## 4H-SiC (P63mc) with a substitutional Al concentration of 1.3×10²¹/cm³ (2.78% of Si lattice sites), charge-neutral periodic doping, hexagonal site bonded to 4 carbon atoms, cell fixed to the undoped r2SCAN lattice, dopant site symmetry 3m, no spin-orbit interaction
DFT (r2SCAN) results
remark: not checked against measurements; another form is close in energy, and other methods may prefer it
M_rms·V_cell for dopant scattering of holes (q = 0.79 Å⁻¹, states 0.27 eV from E_v): 67 eV Å³

## 3C-SiC (F-43m) with Al on 3.7% of the Si sites (1.8×10²¹ cm⁻³), periodic array of neutral dopants, at the undoped r2SCAN lattice, no spin-orbit coupling
TASK on r2SCAN geometries results
remark: not checked against measurements
M_rms·V_cell for dopant scattering of holes (q = 0.83 Å⁻¹, states 0.26 eV from E_v): 17 eV Å³

## Si (Fd-3m) with In on 1.56% of the Si sites (7.7×10²⁰ cm⁻³), periodic array of neutral dopants, at the undoped r2SCAN lattice, no spin-orbit coupling
TASK on r2SCAN geometries results
remark: not checked against measurements
M_rms·V_cell for dopant scattering of holes (q = 0.58 Å⁻¹, states 0.29 eV from E_v): 130 eV Å³

## Si (Fd-3m) with Al on 1.56% of the Si sites (7.7×10²⁰ cm⁻³), periodic array of neutral dopants, at the undoped r2SCAN lattice, no spin-orbit coupling
LAK on r2SCAN geometries results
remark: not checked against measurements
M_rms·V_cell for dopant scattering of holes (q = 0.58 Å⁻¹, states 0.29 eV from E_v): 84 eV Å³

## SiGe (space group F-43m) doped with In to 1.5×10²¹ cm⁻³ (6.25% substitution of Ge), ordered alloy, neutral dopants in a periodic supercell, undoped r2SCAN lattice parameters, without SOC
LAK on r2SCAN geometries results
remark: not checked against measurements
M_rms·V_cell for dopant scattering of holes (q = 0.80 Å⁻¹, states 0.36 eV from E_v): 140 eV Å³

## F-43m SiGe host with gallium incorporated at 3.12% of the silicon lattice positions (7.3×10²⁰ cm⁻³), ordered alloy, neutral dopants in a periodic supercell, undoped r2SCAN lattice parameters, without SOC
DFT (r2SCAN) results
remark: not checked against measurements
M_rms·V_cell for dopant scattering of holes (q = 0.57 Å⁻¹, states 0.34 eV from E_v): 66 eV Å³

## 4H-SiC (P63mc) with a substitutional Al concentration of 3.0×10²¹/cm³ (6.25% of Si lattice sites), charge-neutral periodic doping, hexagonal site bonded to 4 carbon atoms, cell fixed to the undoped r2SCAN lattice, dopant site symmetry 3m, no spin-orbit interaction
DFT (r2SCAN) results
remark: not checked against measurements; another form is close in energy, and other methods may prefer it
M_rms·V_cell for dopant scattering of holes (q = 1.18 Å⁻¹, states 0.60 eV from E_v): 68 eV Å³

## germanium (space group Fd-3m) substitutionally doped with aluminum to 8.1×10²⁰ atoms/cm³ (1.85 atomic percent), periodic charge-neutral doping, pristine r2SCAN lattice constants, SOC not included, using the L-valley conduction band edge
DFT (r2SCAN) results
remark: not checked against measurements
M_rms·V_cell for dopant scattering of holes (q = 0.64 Å⁻¹, states 0.47 eV from E_v): 20 eV Å³

## F-43m InP host with silicon incorporated at 3.12% of the phosphorus lattice positions (6.1×10²⁰ cm⁻³), periodic dopant array, charge state q = 0, cell fixed to the undoped r2SCAN+rVV10 lattice, no SOC
TASK on r2SCAN geometries results
remark: not checked against measurements
M_rms·V_cell for dopant scattering of holes (q = 0.53 Å⁻¹, states 0.23 eV from E_v): 110 eV Å³

## Si3Ge in the P-4m2 structure with 6.25% substitution of Ge by Al (7.5×10²⁰ cm⁻³), ordered alloy, neutral dopants in a periodic supercell, undoped r2SCAN lattice parameters, without SOC
DFT (r2SCAN) results
remark: not checked against measurements
M_rms·V_cell for dopant scattering of holes (q = 0.57 Å⁻¹, states 0.32 eV from E_v): 77 eV Å³

## silicon (space group Fd-3m) substitutionally doped with boron to 3.9×10²⁰ atoms/cm³ (0.781 atomic percent), neutral dopants on a regular lattice, r2SCAN cell of the dopant-free crystal, SOC off
TASK on r2SCAN geometries results
remark: not checked against measurements
M_rms·V_cell for dopant scattering of holes (q = 0.50 Å⁻¹, states 0.23 eV from E_v): 18 eV Å³

## SiGe (F-43m) with Al on 1.56% of the Ge sites (3.7×10²⁰ cm⁻³), ordered alloy, periodic array of neutral dopants, at the undoped r2SCAN lattice, no spin-orbit coupling
LAK on r2SCAN geometries results
remark: not checked against measurements
M_rms·V_cell for dopant scattering of holes (q = 0.49 Å⁻¹, states 0.26 eV from E_v): 47 eV Å³

## 2H-WS2 (P63/mmc) with a substitutional Nb_W density of 5.7×10²⁰ cm⁻³ (3.12% of the W sublattice), ordered uncharged dopants in a bulk layered crystal, r2SCAN+rVV10-optimized lattice of the undoped material, spin-orbit effects ignored
HSE06 on r2SCAN+rVV10 geometries results
remark: not checked against measurements
M_rms·V_cell for dopant scattering of holes (q = 0.57 Å⁻¹, states 0.52 eV from E_v): 110 eV Å³

## 3C-SiC (space group F-43m) doped with 1.5×10²¹ cm⁻³ B occupying 3.12% of the Si sites, neutral dopants on a regular lattice, r2SCAN cell of the dopant-free crystal, SOC off
DFT (r2SCAN) results
remark: not checked against measurements
M_rms·V_cell for dopant scattering of holes (q = 0.72 Å⁻¹, states 0.16 eV from E_v): 24 eV Å³

## F-43m InAs host with carbon incorporated at 1.56% of the arsenic lattice positions (2.8×10²⁰ cm⁻³), periodic dopant array, charge state q = 0, cell fixed to the undoped r2SCAN+rVV10 lattice, no SOC
DFT (r2SCAN) results
remark: not checked against measurements
M_rms·V_cell for dopant scattering of holes (q = 0.45 Å⁻¹, states 0.17 eV from E_v): 11 eV Å³